We ran r²SCAN+rVV10 on B$_2$H$_6$ adsorbed on the clean Rh(111) surface (coverage 1.01 per nm², reacted: split into B2H5 (on Rh) and H (on Rh), 2 B-H bonds opened) and found that its shortest bond from adsorbate B to surface Rh is 2.14 angstrom and its shortest bond from adsorbate H to surface Rh is 1.67 angstrom.